First-principles data

Task: estimate the HSE06 ΔSCF on r2SCAN+rVV10 geometries result for a C atom (in C8H18HfO2; bonded to O and 3 C; one of 2 alike) of the adsorbed product of the step O-H* + O-Hf(OtBu)3* → (O)2Hf(OtBu)2* + tBuOH (earlier: Hf(OtBu)4 binds at O-H and loses OtBu as tBuOH) on HfO2(-111) (monoclinic, hydroxylated, 2.3 terminal OH nm⁻² + 2.3 bridging OH nm⁻²) (coverage 0.76 per nm²) (remark: its lab check passed, but had no case like this; the product may have lower forms).
Answer: C 1s BE (vs. E_vac of the adsorbate-free surface, one-point calibration to experiment) 291.45 eV

Q: What does PBEsol ΔSCF on r2SCAN+rVV10 geometries give for a C atom (bonded to H, O and 2 C) of intact adsorbed AlMe2(OiPr) on distorted form of the adsorbate-free c-TaN(100) surface (coverage 0.65 per nm²) (remark: its lab check passed, but had no case like this; the thin slab distorts; the surface is metastable, as it has a lower form; the slab is probably too thin, so it may be 0.4 eV off; the hole is probably overscreened in this small cell)?
A: The C 1s core-level binding energy relative to E_F (calibrated against one experimental peak) is 287.26 eV.

Q: What does PBEsol ΔSCF on r2SCAN+rVV10 geometries give for a C atom (in C2CoNO3; bonded to O and Co; one of 2 alike) of the adsorbed product of the step Co(CO)3(NO) → Co(CO)2(NO)* + CO on (0001)-oriented β-Si3N4 with surface concentrations of 6.0 × 10¹⁴ NH2/cm² and 6.0 × 10¹⁴ NH/cm² (coverage 0.67 per nm²) (remark: its lab check passed, but had no case like this; the product may have lower forms; less sure, as electrons probably drifted into a level that the hole pulls down)?
A: The C 1s BE (vs. E_vac of the adsorbate-free surface, one-point calibration to experiment) is 290.88 eV.

Q: What does PBEsol ΔSCF on r2SCAN+rVV10 geometries give for a C atom (bonded to 3 H and N) of intact adsorbed HNEtMe on clean Ir(111) surface (coverage 0.98 per nm²) (remark: its lab check passed, but had no case like this)?
A: The C 1s core-level binding energy relative to E_F (calibrated against one experimental peak) is 285.29 eV.

Task: estimate the PBEsol ΔSCF on r2SCAN+rVV10 geometries result for a C atom (in CO; bonded to O, and to 4 W of the surface) of the adsorbed product of the step Co(C5H5)(CO)* → Co(C5H5)* + CO* (earlier: CoCp(CO)2 dissociates at its bond to CO) on clean W(110) surface (coverage 0.88 per nm²) (remark: its lab check passed, but had no case like this; the product may have lower forms).
Answer: C 1s core-level binding energy relative to E_F (calibrated against one experimental peak) 284.94 eV

Task: estimate the HSE06 ΔSCF on r2SCAN+rVV10 geometries result for a C atom (in C5H14NOSn; bonded to H, 2 C and Sn) of the adsorbed product of the step O-Sn(iPr)(NMe2)2* + H2O → O-Sn(iPr)(NMe2)(OH)* + HNMe2 (earlier: Sn(iPr)(NMe2)3 binds at O-H and loses NMe2 as HNMe2) on hydroxylated wz-ZnO(0001) (5.6 μ-OH nm⁻²) (coverage 0.92 per nm²) (remark: its lab check passed, but had no case like this; the slab has an unscreened polarization field; the slab's own field lowers the top's lines by roughly 0.2 eV against the substrate's; the product may have lower forms).
Answer: C 1s BE (vs. E_vac of the adsorbate-free surface, one-point calibration to experiment) 287.77 eV

Task: estimate the RPBE ΔSCF on r2SCAN+rVV10 geometries result for a C atom (bonded to 2 H, C and Si) of intact adsorbed (3-aminopropyl)triethoxysilane on Ru(0001) slab with H adatoms in threefold fcc sites at full monolayer coverage (coverage 0.63 per nm²) (remark: its lab check passed, but had no case like this; at best metastable, as a reacted form is lower; the hole is probably overscreened in this small cell).
Answer: C 1s core-level binding energy relative to E_F (calibrated against one experimental peak) 284.65 eV

Q: What does r2SCAN ΔSCF on r2SCAN+rVV10 geometries give for a C atom (in C5H16NSi, which has no bond to the surface; bonded to 3 H and N; one of 2 alike) of reacted SiMe3(NMe2) (turned into C5H16NSi (with H from the slab, with no bond to the surface)) on zinc-blende ZnS(110) with 1 H2S per top Zn (⅓ dissociated into SH and H) (coverage 0.82 per nm²) (remark: its lab check passed, but had no case like this; the surface is metastable, as it has a lower form; other products may be lower)?
A: The C 1s BE (vs. E_vac of the adsorbate-free surface, one-point calibration to experiment) is 291.72 eV.